We ran LDA on a (001)-oriented film of In (about 11 Å thick) and found that its work function is 4.27 eV. We ran rVV10 on the (001) surface of ThB12 (Fm-3m) (7.6 Å film) and found that its work function is 5.08 eV. When the (001) surface of FeSi-type AuBe (4.7 Å film) is calculated with PBEsol, the work function is 4.86 eV. We ran LDA on the (010) surface of Ta2WMo2 (Fmmm) (4.6 Å film) and found that its work function is 4.54 eV.